{"compound": "SrPtAu11", "space_group": "No. 2", "system": "neutral H(i), 26-atom supercell", "method": "r2SCAN+SOC", "electronic DOS in a window of about ±0.4 eV centered on the Fermi energy [states/eV per atom]": 0.261}